Simulation summary

* gas-phase reaction Rh(allyl)(CO)2 + NH3 → Rh(NH2)(CO)2 + propene: r2SCAN-D4//PBE0-D3(BJ) (remark: not checked against measurements) reaction enthalpy at 298 K 104.1 kJ/mol
* Y-doped rutile TiO2 with 2 Y replacing Ti and 1 O vacancy per 8 formula units, energetically preferred among the configurations studied, no residual stress, space group No. 44 (Imm2), a ≤ b (ideal rutile host axes), monodomain at 0 K with strain held fixed: DFT-LDA (remark: the same calculation in r2SCAN+rVV10 missed its lab check; undoped rutile TiO2 comes out much too soft) effective dielectric constant along the c axis over a ±1 MV/cm field range 39.5, field-induced polarization at 1 MV/cm along the c axis 3.41 μC cm⁻², stored energy density ∫E dP from 0 to 1 MV/cm along c 1.70 J/cm³
* aqueous-phase, H2PO4⁻-mediated Si–N hydrolysis of the SiN_x cluster model SiF3-NHSiH3, 1 M etchant, 3 more waters treated explicitly, associative channel: ωB97M-V/SMD//B3LYP-D4 (remark: this method missed its lab check; the change with temperature is unreliable; ωB97M-V's Si-N barriers are far below those from measured etch rates) Gibbs energy of activation at 80 °C taken as the largest increase from the reactants or any preceding minimum 48.2 kJ/mol, log10 of the Eyring rate constant per bond (s⁻¹) at 80 °C and 1 M etchant 5.7, Gibbs energy of activation at 160 °C taken as the largest increase from the reactants or any preceding minimum 50.0 kJ/mol, log10 of the Eyring rate constant per bond (s⁻¹) at 160 °C and 1 M etchant 6.9
* 2×1-reconstructed Si(001), otherwise H-terminated, reaction SiCl4(g) → SiCl3* + Cl* (dissociative adsorption; SiCl3 goes to the Ge atom and Cl to the Si atom) at neighbouring atoms of two dimers in one row (bare Si and bare Ge), surface cell area 2.36 nm²: r2SCAN+rVV10 length of the newly formed Si-Ge bond in the product 2.37 Å, length of the newly formed Cl-Si bond in the product 2.08 Å